Simulation summary

Compound	Space group	Case	Method	Result
Nb2Se	P4/nmm	-2% biaxial strain in the (001) plane	rVV10	density of states N(E) averaged over approximately E_F ± 0.2 eV 0.795 states/eV per atom; energy difference ΔE with respect to the unstrained lattice 15.27 meV atom⁻¹; mean in-plane stress σ_∥ (positive = tensile) -5.878 GPa
AgCo4	No. 87	(001) biaxial strain, ε = -3%	LDA	density of states N(E) averaged over approximately E_F ± 0.2 eV 0.975 states/eV per atom; spin polarization near E_F -66.13 %; highest spin magnetic moment among all atomic sites 1.611 Bohr magnetons
SrNiMnGe2	No. 119	under biaxial strain of -1.5% in the (110) plane, other dimensions fixed	GAM	density of states N(E) averaged over approximately E_F ± 0.2 eV 0.508 states/eV per atom; spin polarization near E_F 20.28 %; highest spin magnetic moment among all atomic sites 3.628 Bohr magnetons
YHg2Al2	I4/mmm	on the lattice of YAu2Al2	LDA	density of states N(E) averaged over approximately E_F ± 0.2 eV 0.251 states/eV per atom
Re4Fe2PtNi3	No. 99	-	GGA-PBEsol	density of states N(E) averaged over approximately E_F ± 0.2 eV 1.028 states/eV per atom; spin polarization near E_F 9.38 %; highest spin magnetic moment among all atomic sites 2.001 Bohr magnetons
CsFeSb	No. 129	P = 2 GPa	mBEEF	density of states N(E) averaged over approximately E_F ± 0.2 eV 0.510 states/eV per atom; highest spin magnetic moment among all atomic sites 2.897 Bohr magnetons
Ta3Ru3Cu4	No. 156	-	LDA	density of states N(E) averaged over approximately E_F ± 0.2 eV 0.925 states/eV per atom
WMo2Si2C5	P3m1	-	r²SCAN	density of states N(E) averaged over approximately E_F ± 0.2 eV 0.491 states/eV per atom
CdSn4Te5	No. 139	-	GGA-PBEsol	density of states N(E) averaged over approximately E_F ± 0.2 eV 0.149 states/eV per atom
CaCrBr6	No. 148	-	BEEF-vdW	density of states N(E) averaged over approximately E_F ± 0.2 eV 0.703 states/eV per atom; spin polarization near E_F 87.95 %; highest spin magnetic moment among all atomic sites 2.731 Bohr magnetons
Y4AsC2Se	No. 10	-	HSE	density of states N(E) averaged over approximately E_F ± 0.2 eV 0.313 states/eV per atom; G_Hill 56.85 GPa; Hill Young's modulus E_H 143.8 GPa; Poisson's ratio from the Hill-averaged bulk and shear moduli 0.265; longitudinal sound velocity v_l (polycrystalline) 5.674 km s⁻¹; transverse elastic wave velocity in the polycrystal 3.208 km s⁻¹
Au3InSn2	No. 191	-	r2SCAN-L	density of states N(E) averaged over approximately E_F ± 0.2 eV 0.456 states/eV per atom